Computed values

Crystal & Symmetry & System & Functional & Remark & Result \\
\hline
NiSnSb2 & R3m & (11-20) surface plane, t_film = 4.2 Å & DFT-PBEsol & - & mean NN distance 2.505 Å; film thickness measured between the outermost atomic centers 2.452 Å; shortest interatomic distance d_min 2.417 Å \\
RuNbO4 & Cmmm & (100) surface plane, t_film = 6.5 Å & DFT-PBEsol & - & mean NN distance 1.914 Å; film thickness measured between the outermost atomic centers 6.009 Å; shortest interatomic distance d_min 1.823 Å \\
Re2N & P63/mmc & (10-10) surface plane, t_film = 7.4 Å & DFT-PBE & - & mean NN distance 2.125 Å; film thickness measured between the outermost atomic centers 6.929 Å; shortest interatomic distance d_min 2.108 Å \\
PtNi3Al4 & Cmmm & (100) surface plane, t_film = 8.7 Å & DFT-PBEsol & - & mean NN distance 2.463 Å; film thickness measured between the outermost atomic centers 8.397 Å; shortest interatomic distance d_min 2.414 Å \\
Rb2Pd3Se4 & Fddd & (010) surface plane, t_film = 11.1 Å & DFT-r2SCAN & - & mean NN distance 2.667 Å; film thickness measured between the outermost atomic centers 9.309 Å; shortest interatomic distance d_min 2.393 Å \\
ordered InAs0.6Sb0.4 & Imm2 & (100) surface plane, t_film = 6.8 Å & DFT-PBE & - & mean NN distance 2.711 Å; film thickness measured between the outermost atomic centers 5.270 Å; shortest interatomic distance d_min 2.657 Å \\
Ga2AlAsSb2 & P3m1 & (11-20) surface plane, t_film = 4.3 Å & DFT-PBE & - & mean NN distance 2.544 Å; film thickness measured between the outermost atomic centers 2.898 Å; shortest interatomic distance d_min 2.446 Å \\
CrAlB3 & Cm & (010) surface plane, t_film = 8.8 Å & DFT-PBEsol & doubtful & mean NN distance 1.899 Å; film thickness measured between the outermost atomic centers 7.751 Å; shortest interatomic distance d_min 1.657 Å \\
Y2Sc2InN5 & I4/mmm & (110) surface plane, t_film = 9.5 Å & DFT-PBE & - & mean NN distance 2.260 Å; film thickness measured between the outermost atomic centers 7.210 Å; shortest interatomic distance d_min 2.146 Å \\
Re2AlB2 & Cmmm & (110) surface, 8.8 Å film & DFT (LDA) & - & mean NN distance 2.074 Å; film thickness measured between the outermost atomic centers 7.548 Å; shortest interatomic distance d_min 1.771 Å \\
zinc telluride & - & (110) slab, approx. thickness 9 Å, O instead of the outermost Te & DFT-PBE & - & mean NN distance 2.184 Å; vertical distance between the top and bottom atoms 4.828 Å; substituent–host NN distance in the slab 1.911 Å \\
zirconium carbide & - & (001) slab, approx. thickness 9 Å, Ti instead of the outermost Zr & DFT-PBE & - & mean NN distance 2.173 Å; vertical distance between the top and bottom atoms 6.847 Å; substituent–host NN distance in the slab 2.085 Å \\